Simulation summary

formula  space group  case  functional  result
AgAlTe2 (silver aluminium telluride)  I-42d, tetragonal  -  r²SCAN+rVV10  lattice thermal conductivity in its best direction at 300 K by the Boltzmann equation in r2SCAN 1.55 W/(m K)
As1 Mg1 P1 Sn1  I212121, orthorhombic  -  r²SCAN, without spin-orbit coupling, over all directions  mean electron mass 0.14 electron masses
intermetallic Y3Ni2Cu9  Immm, orthorhombic  -  r2SCAN meta-GGA  energy of formation -0.2 eV per atom
intermetallic ScNiAl2  Cmcm, orthorhombic  -  DFT (PBEsol)  volume 16 Å³ per atom
vanadium copper germanide V12CuGe3  Pmmm, orthorhombic  -  r2SCAN meta-GGA  largest atomic moment 0.99 μB; magnetisation 0.00 T; size of the spin polarisation at Fermi level 0.00 %; lead of parallel spins over the best other order -11 meV per magnetic atom
Ba3Al2Ge3  P-62m  spin-orbit: if heavy  isotropic Eliashberg theory in r²SCAN  superconducting temperature by isotropic Eliashberg theory in r2SCAN, with any correction for spin-orbit coupling 0.1 K
layered perovskite K2La2Ti3O10  -  (001) face  r2SCAN meta-GGA  surface energy 0.2 J/m²
calcium bismuth vanadium oxide Ca2BiVO6  Cmc21, orthorhombic  -  HSE06 hybrid DFT  calculated band gap 4.2 eV
As2 S4 Sr1  P1, triclinic  -  r²SCAN+rVV10  energy of formation -0.8 eV per atom
intermetallic LaMn2Ni3  P6/mmm, hexagonal  -  r2SCAN meta-GGA  shear modulus 56 GPa; Young's modulus 144 GPa
monoclinic barium iridate  C2/m, monoclinic  -  time-dependent r²SCAN  main peak of electron energy loss by TDDFT 28.3 eV
manganese iron germanide MnFe4Ge3  Pm, monoclinic  -  r2SCAN meta-GGA  largest atomic moment 3.53 μB; magnetisation 0.00 T; size of the spin polarisation at Fermi level 0.00 %; lead of parallel spins over the best other order -9 meV per magnetic atom
intermetallic TaFePt6  P4/mmm, tetragonal  -  r2SCAN meta-GGA  largest atomic moment 3.52 μB; magnetisation 0.40 T; size of the spin polarisation at Fermi level 41 %; lead of parallel spins over the best other order 19 meV per magnetic atom
B1 P1 Si2  I-42d, tetragonal  (001) face  r²SCAN+rVV10  surface energy 1.9 J/m²
Li3Sn4Se8  R-3m  (0001) surface  r²SCAN+rVV10  surface energy 0.4 J/m²
Sc3PdCu8  P3m1  -  r2SCAN meta-GGA  density 7.35 g/cm³; energy above competing phases 22 meV/atom; cohesive energy 4.24 eV/atom; states at Fermi level 0.62 per eV per atom
copper hafnium telluride Cu4HfTe4  I-42m, tetragonal  -  r2SCAN meta-GGA  static permittivity 10
intermetallic NpRu6Al5  Cmmm, orthorhombic  -  r2SCAN meta-GGA  energy of formation -0.7 eV per atom
intermetallic FeCo3Al2  P-3m1, trigonal  -  revTPSS  volume 11 Å³ per atom
Sb5Se5S2  C2/m  (101) surface  r²SCAN+rVV10  work function 4.6 eV
intermetallic Cu6Ag  Immm, orthorhombic  -  r2SCAN meta-GGA  volume 12 Å³ per atom
orthorhombic LaFeO3  Pnma  temperature: 300, grain: 20, mass of: Fe, mass: 27.0  Boltzmann equation in r²SCAN, with Fe's mass set to 27  mean width of the phonons, as a share of their frequency, at 300 K by the Boltzmann equation in r2SCAN, with one element's mass changed 3.34 %; share of the lattice thermal conductivity that is tunnelling between modes at 300 K by the Boltzmann equation in r2SCAN, with one element's mass changed 15.79 %; share of the heat-carrying phonons' scattering that is by four-phonon collisions at 300 K by the Boltzmann equation in r2SCAN, with one element's mass changed 7.0 %; free path beyond which half of the heat is carried at 300 K by the Boltzmann equation in r2SCAN, with one element's mass changed 38.4 nm
hafnium tin oxide HfSnO4  P2/c, monoclinic  temperature: 300  Boltzmann equation in r²SCAN  mean lattice thermal conductivity in r2SCAN at 300 K 16.0 W/(m K); lattice thermal conductivity in its worst direction at 300 K by the Boltzmann equation in r2SCAN 12.68 W/(m K); ratio of the best direction's lattice thermal conductivity to the worst's at 300 K by the Boltzmann equation in r2SCAN 1.44; mean width of the phonons, as a share of their frequency, at 300 K by the Boltzmann equation in r2SCAN 1.09 %; share of the lattice thermal conductivity that is tunnelling between modes at 300 K by the Boltzmann equation in r2SCAN 1.91 %
intermetallic Li6Sr5  Cmmm, orthorhombic  -  r2SCAN meta-GGA  volume 38 Å³ per atom
lanthanum nickel germanide La3Ni2Ge2  Pbcm, orthorhombic  -  DFT (PBEsol)  density 7.64 g/cm³; energy above competing phases 13 meV/atom; states at Fermi level 0.84 per eV per atom
Cl1 Fe1 Li1 Mo1 O4  P21/m, monoclinic  -  r²SCAN+U  largest atomic moment 3.39 μB; magnetisation 0.00 T; lead of parallel spins over the best other order -21 meV per magnetic atom
intermetallic Hf4RhHg  P4/mmm, tetragonal  (001) face  r2SCAN meta-GGA  work function 4.0 eV
cubic perovskite strontium metasilicate  -  -  r²SCAN, quasi-harmonic to first order  mean linear thermal expansion at 300 K by r2SCAN 10.3 10⁻⁶/K; mean linear thermal expansion from 300 to 1000 K by r2SCAN 12.4 10⁻⁶/K; mean Grüneisen parameter at 300 K by r2SCAN 2.23; thermal pressure coefficient at 300 K by r2SCAN 6.84 MPa/K
YP  Fm-3m  -  a learned potential, Reuss's bound at 300 K, on a structure that the potential relaxed and DFT didn't  Reuss bulk modulus at 300 K by a learned potential 91.7 GPa
strontium bismuth telluride Sr2Bi2Te5  P-3m1, trigonal  -  HSE06+D3  lattice thermal conductivity along a at 300 K by the Boltzmann equation in HSE06 2.86 W/(m K); lattice thermal conductivity along b at 300 K by the Boltzmann equation in HSE06 2.86 W/(m K); lattice thermal conductivity along c at 300 K by the Boltzmann equation in HSE06 1.71 W/(m K); share of the heat-carrying phonons' scattering that is by four-phonon collisions at 300 K by the Boltzmann equation in HSE06 7.9 %; lattice thermal conductivity in its best direction at 300 K by the Boltzmann equation in HSE06 2.86 W/(m K); free path beyond which half of the heat is carried at 300 K by the Boltzmann equation in HSE06 24.6 nm
Y2Ni2In  P4/mbm  -  r2SCAN meta-GGA  bulk modulus 87 GPa
L12 AgAu3  Pm-3m, cubic  -  r2SCAN meta-GGA  density 16.64 g/cm³; energy above competing phases -6 meV/atom; cohesive energy 3.34 eV/atom; states at Fermi level 0.27 per eV per atom